Simulation summary

r²SCAN+rVV10 predicts that In$_{2}$S$_{2}$Se$_{2}$Sr (No. 66) has an RMS atomic displacement (Se, a axis, 298 K) of 0.109 Å, a √⟨u_b²⟩ of Se at 298 K of 0.128 Å, an rms thermal displacement of Se atoms parallel to c at 298 K of 0.102 Å, an RMS atomic displacement (S, a axis, 298 K) of 0.108 Å, a √⟨u_b²⟩ of S at 298 K of 0.111 Å and an rms thermal displacement of S atoms parallel to c at 298 K of 0.117 Å.
HSE06 with spin–orbit coupling gives Al$_{2}$Ru$_{3}$Si$_{3}$ (No. 2) a relaxation-time-normalized electrical conductivity of the undoped crystal at room temperature of 1.5e-05 ×10¹⁸ per Ω m s, a relaxation-time-normalized electrical conductivity of the undoped crystal at 600 K of 0.019 ×10¹⁸ per Ω m s and a relaxation-time-normalized electrical conductivity of the undoped crystal at 900 K of 0.28 ×10¹⁸ per Ω m s.
HSE06 with spin–orbit coupling gives electrons in Nb2PdS6 (C2/m) a S at carrier concentration 1e+18 cm⁻³ and T = 600 K of -4 uV/K, a S at carrier concentration 1e+19 cm⁻³ and T = 600 K of -13 uV/K, a S at carrier concentration 1e+20 cm⁻³ and T = 600 K of -81 uV/K and a S at carrier concentration 1e+21 cm⁻³ and T = 600 K of -60 uV/K.
r²SCAN+U and HSE06 predicts that Cu$_{2}$F$_{9}$Fe (No. 164) has a maximum polar-mode LO frequency ω$_{LO}$ of 686 cm⁻¹.
r2SCAN meta-GGA predicts that ordered Sr$_{0.2}$Ca$_{0.8}$S (No. 12) has a maximum phonon frequency of 339 cm⁻¹, a highest LO phonon frequency at Γ of 339 cm⁻¹, a first moment of the normalized phonon density of states of 192 cm⁻¹, a Debye characteristic temperature from the first moment of the phonon spectrum of 368 K, a widest gap in the phonon density of states of 0 cm⁻¹ and a phonon zero-point energy E$_{ZP}$ of 35.7 meV atom⁻¹.
r2SCAN meta-GGA predicts that AgCl$_{2}$F$_{4}$Ir (No. 12) (remark: may be too low, without LO-TO splitting) has a maximum phonon frequency of 603 cm⁻¹.
r²SCAN and r²SCAN+rVV10 predicts that Tl2SnS3 (C2/m) has a high-frequency dielectric constant of 7.57, a refraction index of 2.75, a n$_{max}$ − n$_{min}$ of 0.102, a reflectance in the transparent region below the gap of 0.218, an electronic contribution to the polarizability of 26.7 Å³ per formula unit and a maximum polar-mode LO frequency ω$_{LO}$ of 380 cm⁻¹.
r2SCAN meta-GGA predicts that LuO$_{19}$Ta$_{7}$ (No. 188) has an average on-site force constant of Lu of 126 N/m, an average on-site force constant of Ta of 498 N/m and an average on-site force constant of O of 249 N/m.